First-principles data

yttrium disilicide [Cmcm, orthorhombic] | r2SCAN | enthalpy of formation: -0.52 eV atom⁻¹
Hf3C2N [P-3m1, trigonal] | PBEsol | enthalpy of formation: -1.40 eV atom⁻¹
Cu2SnS2Te [Imm2] | r2SCAN | enthalpy of formation: -0.32 eV atom⁻¹
TaRhCo2 [P4/mmm] | PBEsol | enthalpy of formation: -0.37 eV atom⁻¹
YAgF4 [P4/mmm, tetragonal] | HSE06 | enthalpy of formation: -3.27 eV atom⁻¹
C2H6Se6 [P2_1/c, monoclinic] | vdW-DF-C09 (remark: doubtful: it includes the strain energy of another functional's geometry) | enthalpy of formation: 0.27 eV atom⁻¹
BiZrSrSbO8 [Cm, monoclinic] | MS2 (remark: doubtful: it includes the strain energy of another functional's geometry) | enthalpy of formation: -2.03 eV atom⁻¹
AgNiRhCo [Cmm2, orthorhombic] | r2SCAN (remark: doubtful: it includes the strain energy of another functional's geometry) | enthalpy of formation: 0.29 eV atom⁻¹
YKSiSe2S2 [P2_1, monoclinic] | HSE06 | enthalpy of formation: -1.48 eV atom⁻¹
InBNSb [P3m1] | PET-OMAD-S (machine-learned potential) (remark: doubtful: it includes the strain energy of another functional's geometry) | enthalpy of formation: 0.25 eV atom⁻¹
Ni3V4 [P6/mmm, hexagonal] | RPA@r²SCAN | enthalpy of formation: -0.16 eV atom⁻¹
Sn2PbSrO6 [P4_2/mcm, tetragonal] | HSE06 | enthalpy of formation: -1.86 eV atom⁻¹
VSnO2 [R-3m] | LDA (remark: doubtful: it includes the strain energy of another functional's geometry) | enthalpy of formation: -1.94 eV atom⁻¹
Ge4SiC5 [R3m, rhombohedral] | HSE06 (remark: doubtful: it includes the strain energy of another functional's geometry) | enthalpy of formation: 0.85 eV atom⁻¹
LuFeSi [I4/mmm] | PET-OMat-S (machine-learned potential) | enthalpy of formation: -0.60 eV atom⁻¹
Hg3MgSeTe3 [R3m, rhombohedral] | PET-MAD-S 1.6+D3(BJ) (machine-learned potential) | enthalpy of formation: -0.46 eV atom⁻¹
Pb5BeS4Te2 [P3m1, trigonal] | r2SCAN | enthalpy of formation: -0.44 eV atom⁻¹
ZnCoLa [P-62m, hexagonal] | MS2 (remark: doubtful: it includes the strain energy of another functional's geometry) | enthalpy of formation: -0.10 eV atom⁻¹
Ag3AsSSe3 [Cm, monoclinic] | PBEsol | enthalpy of formation: -0.04 eV atom⁻¹
Ga2Zn2Ca2Ba [R-3m, rhombohedral] | vdW-DF | enthalpy of formation: -0.43 eV atom⁻¹
Cd3NiPdPtZr3 [P-62m, hexagonal] | MACE-MPA-0 (machine-learned potential) | enthalpy of formation: -0.46 eV atom⁻¹
Ca3Lu3As2PS3 [Cm] | PET-MAD-S 1.6 (machine-learned potential) | enthalpy of formation: -2.03 eV atom⁻¹
RhAlCu2 [Pmm2] | PET-OMAD-S (machine-learned potential) | enthalpy of formation: -0.27 eV atom⁻¹
Ir3PdGeSi3 [R3, rhombohedral] | r²SCAN-L | enthalpy of formation: -0.31 eV atom⁻¹